Relaxed structures from a DFT study of Co on C's site at the 90° Shockley partial in C (Fd-3m)

They can include metastable forms and reference structures, such as a clean host or a free molecule. Learned potentials proposed many of the starting structures, and made any amorphous part.

The defect in the dipole's cell (C575Co, net moment 1 μB), relaxed in r2SCAN:
576
Lattice="12.3639 -12.4029 0.0097 13.8274 12.4029 -0.0127 0 0 10.0687" pbc="T T T"
C 12.921 -10.57 0.016
C 14.333 -10.038 0.018
C 9.908 -8.524 0.012
C 14.275 -8.495 0.014
C 11.36 -7.994 0.012
C 15.699 -7.964 0.011
C 6.919 -6.463 0.011
C 11.337 -6.442 0.01
C 15.687 -6.438 0.01
C 12.796 -5.927 0.01
C 17.129 -5.934 0.007
C 12.816 -4.381 0.01
C 17.148 -4.414 0.015
C 14.281 -3.874 0.01
C 18.595 -3.933 0.034
C 5.401 -3.849 0.003
C 9.896 -3.844 0.005
C 22.843 -2.422 0.009
C 9.959 -2.289 0.007
C 14.341 -2.329 0.013
C 2.361 -1.815 0.016
C 11.476 -1.791 0.006
C 15.8 -1.834 0.017
C 2.195 -0.248 0.033
C 11.629 -0.245 0.016
C 0.706 0.264 0.016
C 4.98 0.315 0.047
C 13.115 0.261 0.002
C 13.255 1.807 0.004
C 22.368 1.762 0.007
C 4.833 1.889 0.008
C 8.999 1.926 0.019
C 19.256 2.233 0.033
C 14.745 2.316 -0.001
C 23.806 2.329 0.004
C 10.432 2.375 0.006
C 19.266 3.817 0.014
C 10.488 3.9 0.006
C 14.817 3.861 0.001
C 7.635 4.434 -0.005
C 11.934 4.395 0.003
C 16.302 4.368 0
C 20.755 4.351 0.005
C 7.644 5.932 0.008
C 11.957 5.926 0.003
C 16.319 5.924 0
C 9.084 6.431 0.016
C 13.402 6.441 0
C 17.789 6.444 0.002
C 9.081 7.942 0.028
C 13.385 7.982 -0.001
C 17.768 8.01 -0.002
C 10.508 8.46 0.002
C 14.823 8.506 -0.002
C 14.759 10.053 -0.002
C 11.866 10.542 -0.005
C 18.632 -2.393 0.084
C 20.081 -1.93 0.126
C 8.776 0.444 0.174
C 20.406 -0.452 0.412
C 7.273 0.455 0.843
C 21.9 -0.445 1.09
C 6.947 1.94 1.14
C 7.662 -3.815 1.234
C 7.673 -2.234 1.203
C 9.262 -1.742 1.249
C 18.1 -0.311 1.234
C 15.291 0.247 1.239
C 24.74 0.245 1.248
C 5.482 4.455 1.234
C 10.747 -10.588 1.27
C 12.173 -10.052 1.273
C 12.105 -8.506 1.271
C 16.424 -8.472 1.263
C 9.146 -8.027 1.27
C 13.542 -7.983 1.271
C 9.127 -6.451 1.266
C 13.523 -6.441 1.269
C 17.843 -6.443 1.259
C 19.288 -5.963 1.271
C 6.179 -5.938 1.269
C 10.601 -5.927 1.268
C 14.969 -5.927 1.268
C 19.294 -4.463 1.284
C 10.616 -4.367 1.267
C 14.99 -4.392 1.268
C 6.17 -4.348 1.259
C 20.725 -3.97 1.317
C 12.1 -3.862 1.268
C 16.442 -3.895 1.269
C 16.499 -2.356 1.27
C 3.131 -2.321 1.275
C 12.165 -2.314 1.269
C 17.958 -1.88 1.3
C 22.125 -1.943 1.263
C 4.59 -1.762 1.283
C 13.651 -1.808 1.266
C 13.794 -0.261 1.256
C 4.436 -0.201 1.344
C 9.516 -0.192 1.311
C 2.891 0.292 1.305
C 10.973 0.281 1.282
C 19.903 1.701 1.333
C 11.102 1.831 1.268
C 15.446 1.79 1.252
C 2.711 1.854 1.27
C 21.535 2.221 1.27
C 12.566 2.33 1.264
C 16.975 2.287 1.253
C 4.099 2.401 1.261
C 8.328 2.47 1.251
C 17.03 3.843 1.257
C 21.492 3.819 1.261
C 12.637 3.872 1.262
C 8.349 3.953 1.262
C 18.528 4.342 1.272
C 9.787 4.422 1.265
C 14.103 4.382 1.259
C 9.803 5.933 1.27
C 14.126 5.926 1.259
C 18.533 5.926 1.263
C 11.24 6.438 1.264
C 15.586 6.444 1.258
C 11.228 7.964 1.263
C 15.567 7.996 1.257
C 12.652 8.492 1.259
C 17.021 8.528 1.258
C 12.597 10.033 1.254
C 14.006 10.567 1.256
C 13.854 12.137 1.255
C 20.726 -2.471 1.354
C 19.554 0.163 1.468
C 7.371 -0.161 2.317
C 22.493 0.199 2.442
C 6.206 2.467 2.437
C 12.924 -10.569 2.532
C 14.335 -10.036 2.535
C 9.904 -8.529 2.527
C 14.276 -8.495 2.53
C 11.358 -7.996 2.528
C 15.7 -7.97 2.526
C 6.918 -6.464 2.527
C 11.337 -6.443 2.527
C 15.686 -6.444 2.525
C 8.391 -5.925 2.521
C 12.796 -5.927 2.526
C 17.124 -5.941 2.521
C 12.817 -4.382 2.525
C 17.137 -4.429 2.526
C 8.395 -4.34 2.512
C 18.577 -3.963 2.53
C 14.282 -3.874 2.524
C 5.433 -3.819 2.523
C 9.889 -3.838 2.526
C 18.596 -2.474 2.53
C 22.831 -2.405 2.527
C 9.941 -2.279 2.53
C 14.345 -2.33 2.52
C 5.391 -2.221 2.515
C 2.353 -1.817 2.529
C 11.465 -1.787 2.531
C 15.81 -1.832 2.515
C 7.021 -1.7 2.451
C 15.943 -0.279 2.499
C 24.038 -0.294 2.482
C 2.189 -0.247 2.539
C 11.62 -0.243 2.545
C 17.403 0.201 2.467
C 0.711 0.264 2.522
C 13.115 0.264 2.528
C 13.256 1.808 2.521
C 17.655 1.751 2.53
C 22.336 1.761 2.502
C 4.808 1.94 2.527
C 8.967 1.874 2.518
C 14.746 2.318 2.514
C 23.796 2.32 2.51
C 10.417 2.352 2.525
C 19.262 3.817 2.549
C 10.48 3.889 2.522
C 14.818 3.864 2.516
C 6.203 3.963 2.474
C 20.755 4.348 2.524
C 7.634 4.45 2.512
C 11.931 4.388 2.521
C 16.303 4.374 2.515
C 7.641 5.95 2.524
C 11.955 5.922 2.52
C 16.321 5.93 2.515
C 9.084 6.435 2.533
C 13.401 6.439 2.518
C 17.796 6.452 2.518
C 9.081 7.941 2.548
C 13.384 7.98 2.516
C 17.779 8.027 2.514
C 10.503 8.467 2.526
C 14.821 8.504 2.515
C 14.756 10.051 2.513
C 11.855 10.546 2.508
C 19.981 -1.944 2.645
C 8.823 0.315 2.554
C 19.249 2.237 2.578
C 5.029 0.443 2.698
C 19.652 -0.454 2.937
C 6.521 0.451 3.377
C 18.145 -0.435 3.595
C 17.925 -1.925 3.724
C 21.948 -0.317 3.737
C 6.85 1.929 3.671
C 10.739 -10.59 3.783
C 12.169 -10.054 3.788
C 12.103 -8.508 3.788
C 16.423 -8.466 3.789
C 9.157 -8.01 3.787
C 13.541 -7.985 3.788
C 9.135 -6.444 3.782
C 13.522 -6.443 3.786
C 17.844 -6.441 3.776
C 19.287 -5.952 3.789
C 6.178 -5.939 3.785
C 10.604 -5.924 3.784
C 14.967 -5.929 3.784
C 6.17 -4.351 3.779
C 10.619 -4.367 3.783
C 14.987 -4.397 3.783
C 19.293 -4.447 3.799
C 20.728 -3.958 3.821
C 12.102 -3.861 3.783
C 16.434 -3.903 3.779
C 7.657 -3.816 3.77
C 20.724 -2.45 3.85
C 16.485 -2.376 3.768
C 3.121 -2.33 3.781
C 12.169 -2.315 3.782
C 7.666 -2.231 3.752
C 22.099 -1.894 3.776
C 4.558 -1.763 3.779
C 13.653 -1.807 3.775
C 9.223 -1.742 3.81
C 13.796 -0.259 3.778
C 4.287 -0.193 3.841
C 24.733 0.246 3.753
C 2.841 0.286 3.807
C 10.924 0.288 3.818
C 15.282 0.252 3.761
C 11.094 1.831 3.788
C 15.438 1.797 3.773
C 2.707 1.858 3.787
C 12.565 2.328 3.78
C 16.957 2.308 3.766
C 21.583 2.293 3.79
C 4.099 2.417 3.787
C 8.293 2.39 3.759
C 21.523 3.849 3.78
C 8.331 3.917 3.768
C 12.637 3.871 3.779
C 17.022 3.854 3.773
C 9.777 4.405 3.779
C 14.103 4.381 3.776
C 18.523 4.354 3.789
C 5.484 4.452 3.753
C 9.797 5.924 3.785
C 14.126 5.925 3.776
C 18.531 5.929 3.78
C 11.238 6.432 3.778
C 15.586 6.442 3.775
C 11.227 7.957 3.777
C 15.565 7.993 3.773
C 12.652 8.491 3.773
C 17.017 8.523 3.773
C 12.597 10.035 3.768
C 14.008 10.567 3.769
C 13.859 12.137 3.76
C 9.37 -0.196 3.858
C 20.127 1.728 3.854
C 20.498 0.179 3.984
C 6.428 -0.18 4.831
C 17.54 0.246 4.929
C 9.908 -8.524 5.047
C 14.275 -8.494 5.047
C 11.36 -7.994 5.047
C 15.7 -7.963 5.044
C 6.919 -6.462 5.046
C 11.338 -6.441 5.044
C 15.688 -6.436 5.043
C 8.393 -5.928 5.038
C 12.797 -5.926 5.044
C 17.13 -5.93 5.037
C 12.818 -4.381 5.043
C 17.148 -4.408 5.04
C 8.4 -4.35 5.028
C 14.283 -3.873 5.039
C 18.59 -3.919 5.05
C 5.401 -3.849 5.038
C 9.896 -3.844 5.04
C 18.627 -2.374 4.992
C 22.837 -2.422 5.028
C 5.343 -2.293 5.028
C 9.959 -2.289 5.043
C 14.34 -2.328 5.028
C 11.476 -1.79 5.041
C 15.797 -1.828 5.01
C 6.796 -1.726 4.963
C 15.982 -0.276 4.988
C 24.087 -0.288 5.013
C 22.64 0.192 4.978
C 13.115 0.261 5.036
C 13.254 1.807 5.038
C 17.69 1.769 4.99
C 22.368 1.762 5.039
C 4.833 1.89 5.042
C 14.744 2.317 5.033
C 23.806 2.329 5.038
C 6.207 2.447 4.968
C 10.432 2.375 5.041
C 19.267 3.82 5.047
C 10.488 3.9 5.04
C 14.817 3.862 5.035
C 6.198 3.951 5.001
C 7.634 4.437 5.022
C 11.934 4.395 5.038
C 16.301 4.369 5.035
C 20.755 4.352 5.039
C 7.642 5.937 5.03
C 11.957 5.926 5.037
C 16.319 5.924 5.035
C 9.082 6.433 5.046
C 13.402 6.441 5.035
C 17.789 6.444 5.037
C 13.385 7.982 5.033
C 17.768 8.01 5.032
C 10.506 8.461 5.031
C 14.822 8.506 5.033
C 14.758 10.053 5.032
C 11.862 10.542 5.021
C 12.921 -10.57 5.05
C 14.334 -10.038 5.052
C 20.079 -1.929 5.139
C 2.361 -1.815 5.05
C 2.195 -0.248 5.067
C 11.629 -0.245 5.051
C 0.705 0.264 5.05
C 4.98 0.315 5.081
C 8.999 1.926 5.053
C 19.256 2.239 5.061
C 9.078 7.944 5.06
C 8.776 0.445 5.208
C 20.405 -0.453 5.435
C 7.273 0.456 5.878
C 17.87 -1.75 6.05
C 21.899 -0.449 6.119
C 7.674 -2.234 6.238
C 18.083 -0.265 6.211
C 6.947 1.941 6.174
C 10.746 -10.588 6.304
C 12.172 -10.053 6.307
C 12.105 -8.506 6.305
C 16.423 -8.474 6.297
C 9.146 -8.027 6.304
C 13.542 -7.983 6.305
C 9.128 -6.451 6.3
C 13.524 -6.441 6.302
C 17.841 -6.446 6.289
C 19.291 -5.973 6.292
C 6.179 -5.939 6.304
C 10.602 -5.927 6.303
C 14.97 -5.927 6.301
C 19.297 -4.472 6.311
C 10.618 -4.367 6.302
C 14.995 -4.389 6.299
C 6.17 -4.348 6.294
C 12.103 -3.861 6.302
C 16.45 -3.891 6.294
C 7.662 -3.815 6.268
C 3.13 -2.321 6.309
C 12.171 -2.314 6.303
C 16.489 -2.341 6.264
C 22.134 -1.946 6.282
C 4.59 -1.762 6.318
C 13.662 -1.807 6.296
C 9.263 -1.742 6.284
C 13.798 -0.262 6.288
C 9.517 -0.192 6.346
C 15.294 0.245 6.269
C 24.738 0.244 6.282
C 2.89 0.291 6.339
C 10.974 0.281 6.317
C 11.103 1.831 6.303
C 15.449 1.788 6.285
C 2.711 1.853 6.304
C 21.534 2.22 6.302
C 12.567 2.329 6.299
C 16.976 2.284 6.283
C 4.099 2.4 6.294
C 8.328 2.472 6.284
C 17.031 3.84 6.292
C 21.492 3.818 6.295
C 12.638 3.871 6.297
C 8.348 3.956 6.293
C 18.528 4.341 6.306
C 9.787 4.423 6.298
C 14.104 4.381 6.294
C 5.481 4.453 6.266
C 9.802 5.934 6.303
C 14.126 5.926 6.294
C 18.533 5.925 6.297
C 11.239 6.439 6.297
C 15.586 6.443 6.293
C 11.227 7.965 6.296
C 15.566 7.995 6.292
C 12.651 8.492 6.292
C 17.021 8.528 6.292
C 12.594 10.033 6.285
C 14.004 10.566 6.289
C 13.853 12.137 6.289
C 20.726 -3.972 6.351
C 20.735 -2.474 6.38
C 4.436 -0.201 6.378
C 19.902 1.701 6.363
C 19.548 0.167 6.481
C 7.371 -0.161 7.352
C 8.395 -4.341 7.546
Co 18.503 -2.406 7.506
C 5.391 -2.221 7.549
C 7.021 -1.7 7.485
C 15.948 -0.282 7.534
C 24.037 -0.295 7.516
C 17.404 0.19 7.498
C 22.492 0.195 7.477
C 22.335 1.759 7.536
C 23.795 2.319 7.545
C 6.205 2.467 7.471
C 6.203 3.962 7.508
C 7.634 4.448 7.545
C 17.779 8.026 7.549
C 14.82 8.504 7.549
C 14.754 10.05 7.547
C 11.856 10.545 7.541
C 12.923 -10.57 7.566
C 14.334 -10.038 7.569
C 9.904 -8.529 7.561
C 14.274 -8.499 7.564
C 11.358 -7.997 7.562
C 15.696 -7.976 7.56
C 6.918 -6.465 7.561
C 15.68 -6.453 7.56
C 11.338 -6.443 7.561
C 17.112 -5.96 7.556
C 8.391 -5.925 7.555
C 12.798 -5.927 7.561
C 17.132 -4.45 7.566
C 12.821 -4.381 7.56
C 18.586 -4.113 7.588
C 14.289 -3.873 7.559
C 5.433 -3.819 7.558
C 9.891 -3.838 7.56
C 22.833 -2.407 7.562
C 9.943 -2.279 7.565
C 14.359 -2.33 7.555
C 2.352 -1.817 7.563
C 11.471 -1.787 7.566
C 15.829 -1.827 7.551
C 2.188 -0.247 7.573
C 11.623 -0.244 7.58
C 0.71 0.263 7.556
C 8.823 0.315 7.588
C 13.121 0.261 7.563
C 17.658 1.741 7.567
C 13.258 1.806 7.556
C 4.808 1.939 7.561
C 8.967 1.875 7.552
C 19.249 2.232 7.613
C 14.75 2.314 7.55
C 10.417 2.352 7.559
C 19.262 3.814 7.584
C 10.479 3.889 7.556
C 14.819 3.861 7.551
C 20.754 4.347 7.559
C 11.931 4.388 7.555
C 16.305 4.368 7.551
C 7.643 5.946 7.558
C 11.954 5.922 7.554
C 16.322 5.927 7.551
C 9.084 6.434 7.568
C 13.4 6.439 7.552
C 17.796 6.45 7.553
C 9.082 7.94 7.583
C 13.383 7.98 7.55
C 10.504 8.466 7.56
C 20.126 -1.906 7.695
C 5.029 0.443 7.733
C 19.669 -0.465 7.958
C 6.521 0.451 8.411
C 18.14 -0.449 8.655
C 6.849 1.93 8.706
C 10.738 -10.591 8.817
C 12.169 -10.055 8.822
C 12.103 -8.508 8.822
C 16.421 -8.469 8.825
C 9.156 -8.011 8.821
C 13.54 -7.986 8.822
C 9.135 -6.445 8.816
C 13.521 -6.444 8.821
C 17.844 -6.448 8.816
C 19.295 -5.973 8.84
C 6.178 -5.94 8.819
C 10.605 -5.924 8.818
C 14.966 -5.933 8.82
C 6.169 -4.351 8.813
C 10.62 -4.366 8.817
C 14.988 -4.4 8.822
C 12.105 -3.861 8.818
C 16.434 -3.91 8.828
C 7.657 -3.816 8.804
C 16.475 -2.38 8.848
C 3.12 -2.331 8.815
C 12.175 -2.315 8.818
C 7.666 -2.231 8.786
C 22.12 -1.897 8.832
C 4.558 -1.763 8.813
C 13.665 -1.807 8.815
C 9.224 -1.742 8.843
C 13.803 -0.261 8.816
C 21.953 -0.318 8.779
C 15.29 0.245 8.802
C 24.733 0.245 8.788
C 2.84 0.285 8.841
C 11.094 1.831 8.822
C 15.443 1.79 8.811
C 2.706 1.856 8.821
C 12.566 2.327 8.814
C 16.961 2.291 8.809
C 21.582 2.291 8.825
C 4.099 2.416 8.822
C 8.292 2.39 8.794
C 17.026 3.845 8.812
C 21.523 3.847 8.815
C 8.331 3.918 8.804
C 12.637 3.871 8.813
C 18.523 4.35 8.824
C 5.484 4.448 8.79
C 9.777 4.405 8.814
C 14.104 4.379 8.81
C 9.796 5.924 8.821
C 14.126 5.924 8.81
C 18.531 5.927 8.815
C 11.238 6.432 8.814
C 15.586 6.441 8.809
C 11.228 7.958 8.813
C 15.565 7.992 8.807
C 12.652 8.491 8.808
C 17.017 8.523 8.807
C 12.596 10.035 8.804
C 14.007 10.567 8.804
C 13.858 12.136 8.795
C 19.301 -4.471 8.851
C 20.733 -3.963 8.86
C 20.748 -2.452 8.907
C 4.287 -0.194 8.875
C 9.37 -0.196 8.892
C 10.925 0.288 8.852
C 20.125 1.725 8.891
C 17.869 -1.89 9.006
C 20.498 0.181 9.025
C 6.428 -0.18 9.865
C 6.796 -1.726 9.997
C 15.986 -0.286 10.041
C 17.547 0.212 10.007
C 22.642 0.193 10.016
C 17.695 1.751 10.047
C 6.207 2.446 10.004
C 6.199 3.95 10.039
C 8.393 -5.928 10.072
C 8.4 -4.35 10.062
C 5.343 -2.293 10.062
C 24.089 -0.288 10.05
